diffusion of the interstitial N along the coincidence interface of C54 TiSi2(001) with N-terminated wurtzite AlN(000-1), surface unit cell ratio 4:9, rotation angle 0.1°, AlN strain 2.5% and 1.9%, axis convention a < b < c / PBEsol (remark: the same calculation in r2SCAN missed its lab check; an idealized interface) / segregation energy from the same defect in bulk TiSi2 (negative if bound) -2.12 eV
diffusion of the pair of substitutional Al and a vacancy on Ti sites along the (131) twin boundary in C54 TiSi2, a, b, c in order of increasing length / PBEsol (remark: not checked against measurements) / segregation energy from the same defect in bulk TiSi2 (negative if bound) -1.56 eV